Simulation summary

1. Ti2TaIn in P4/mmm, #123: r2SCAN meta-GGA total magnetic moment per atom 0.00 μ_B/atom
2. C18H26MgN8O10S2 in P-1, #2: HSE06 hybrid DFT calculated bandgap 4.44 eV
3. La2TiRh4Sb3 in P-4m2, #115: r2SCAN meta-GGA electric field gradient Vzz at La 3.90 ×10²¹ V/m², EFG asymmetry parameter η at the La site 0.66, absolute value of the nuclear quadrupole coupling constant of lanthanum 19.4 MHz, highest ν_NQR(La) 3.97 MHz, electric field gradient Vzz at Ti 1.18 ×10²¹ V/m², EFG asymmetry parameter η at the Ti site 0.00
4. HfZrNiCu in Amm2, #38: r2SCAN meta-GGA number of 5d electrons per hafnium atom in filled states 3.1, normalized first moment of the occupied Hf 5d projected density of states about EF -2.27 eV, number of 4d electrons per zirconium atom in filled states 3.2, normalized first moment of the occupied Zr 4d projected density of states about EF -2.13 eV, number of 3d electrons per nickel atom in filled states 8.8, normalized first moment of the occupied Ni 3d projected density of states about EF -2.40 eV
5. Zr2TiN3 in Immm, #71: r2SCAN meta-GGA elastic tensor component C44 130 GPa, elastic tensor component C55 209 GPa, elastic tensor component C66 136 GPa
6. BaZr4Te8 in R-3m, #166: r2SCAN+rVV10 mean Bader effective charge QB of Ba 1.43 e, mean Bader effective charge QB of Zr 1.72 e, mean Bader effective charge QB of Te -1.04 e
7. MgAgAl in Pnma, #62: r2SCAN meta-GGA number of 4d electrons per silver atom in filled states 9.8, normalized first moment of the occupied Ag 4d projected density of states about EF -5.89 eV, number of 3p electrons per aluminum atom in filled states 3.0, normalized first moment of the occupied Al 3p projected density of states about EF -3.15 eV
8. TiNbPdZn in P4mm, #99: r2SCAN meta-GGA L* (CIELAB colour) 81, a* 1, CIELAB b* (+ yellow, − blue) 4, metric chroma C*ab 4